Computed values

* C40 tantalum disilicide, inner-shell 4f7/2 electrons of Ta atoms: hybrid DFT (HSE06) binding energy from the Fermi level 22.21 eV
* Ca₃Ga₂Ni₂ (No. 57), inner-shell 2p electrons of Ni atoms, reference: NiAl, in space group 221: DFT (r2SCAN) binding energy from the Fermi level 852.12 eV, binding energy shift -0.68 eV, initial state part of the shift -0.57 eV, screening part of the shift -0.10 eV
* Pt₂W (No. 71), inner-shell 4f electrons of Pt atoms, reference: platinum, in space group 225: DFT (r2SCAN) binding energy from the Fermi level 72.20 eV, binding energy shift 1.13 eV, initial state part of the shift 0.65 eV, screening part of the shift 0.48 eV
* orthorhombic Cu2GeSe3 (Imm2), Se 3d core level, reference: 2H-NbSe2, in space group 194: DFT (r2SCAN) binding energy from the Fermi level 54.47 eV, binding energy shift 1.37 eV, initial state part of the shift 1.17 eV, screening part of the shift 0.21 eV
* PtSbSr (No. 187), inner-shell 3d electrons of Sr atoms, reference: strontium, in space group 225: DFT (r2SCAN) binding energy from the Fermi level 133.10 eV, binding energy shift -1.10 eV, initial state part of the shift -1.56 eV, screening part of the shift 0.46 eV
* ZrTe3 (P21/m), Te 3d core level, reference: NiTe2, in space group 164: DFT (r2SCAN) binding energy from the Fermi level 572.09 eV, binding energy shift -0.53 eV, initial state part of the shift -0.89 eV, screening part of the shift 0.36 eV
* BiGd₂O₂ (No. 139), inner-shell 1s electrons of O atoms: hybrid DFT (HSE06) binding energy from the Fermi level 529.35 eV
* rock-salt niobium(IV) carbide (No. 225), inner-shell 3d5/2 electrons of Nb atoms: hybrid DFT (HSE06) binding energy from the Fermi level 203.00 eV